DFT results

compound	symmetry	system	functional	remark	result
zinc-blende SiC	-	K interstitial, optimal growth conditions for doping, K at 0 eV on a chemical-potential scale where the pure element is 0	r2SCAN with HSE06 band edges	a lower state may be missing; not checked against measurements	formation energy with Fermi level at valence band top (charge +1) 12.06 eV; formation energy with Fermi level at valence band top (charge 0) 14.15 eV; formation energy with Fermi level at valence band top (charge -1) 17.10 eV; formation energy with Fermi level in mid gap 13.18 eV
HfZrO4	Cmmm, #65	W interstitial, chemical potentials referenced to the elemental phases	HSE06	a lower state may be missing; an unsure finite-size correction; a hybrid suits this metal reservoir poorly; not checked against measurements	formation energy with Fermi level at valence band top (charge +6) -12.95 eV